Formula	Space group	Functional	Result
Ho4RuBr5	P42/nnm, No. 134	r2SCAN+rVV10 shifted to the HSE06 gap	n∞ 2.96; ε∞ 8.74; refractive index at 589 nm 2.66; birefringence in the long-wavelength limit 0.090; birefringence at 589 nm 0.083; threshold energy for direct absorption of 1 per micrometer 0.96 eV
C8H12CdN6O4S2	P21/c, No. 14	r2SCAN+rVV10 shifted to the HSE06 gap	n∞ 1.79; ε∞ 3.19; refractive index at 589 nm 1.84; birefringence in the long-wavelength limit 0.287; birefringence at 589 nm 0.337; νd 19
V3O5F	P-1	r2SCAN+U shifted to the HSE06 gap	n∞ 2.96; ε∞ 8.76; refractive index at 589 nm 2.48; birefringence in the long-wavelength limit 0.825; birefringence at 589 nm 0.624; threshold energy for direct absorption of 1 per micrometer 1.15 eV
Li3CeBr6	C2, No. 5	r2SCAN+U shifted to the HSE06 gap	n∞ 1.71; ε∞ 2.92; refractive index at 589 nm 1.73; birefringence in the long-wavelength limit 0.024; birefringence at 589 nm 0.025; νd 50